Computed values

According to r2SCAN, the (231) surface plane of RePt4 [I4/m, No. 87] has a γ_surf of 2.28 J/m^2.
According to r2SCAN0, Lu5CdSc5SiO18 [Pc, No. 7] has a calculated E_g of 5.75 eV.